wurtzite GaN (space group P63mc), Cu_{Ga} defect, charge +1, spin 3/2, about C3v symmetry, nucleus: Cu with 4 N at 1.96 Å, part of the defect and with the most spin | DD-PBE0 on HSE06 geometries (remark: transition-metal guests' couplings missed their lab check; much of the isotropic part may be the PAW potential's error; the orbital term is left out, and may be large) | isotropic ⁶³Cu hyperfine coupling a: -230 MHz
alpha-quartz SiO2, nearest-neighbor C_{O}–Cu_{i} pair, charge +1, spin 1, about C1 symmetry, nucleus: Cu with 1 C at 1.90 Å and 3 O at 2.05 to 2.11 Å, part of the defect, 1.9 Å from the atom with the most spin | HSE06 (remark: transition-metal guests' couplings missed their lab check; the ground state is unsure; much of the isotropic part may be the PAW potential's error; the orbital term is left out, and may be large) | isotropic ⁶³Cu hyperfine coupling a: 225 MHz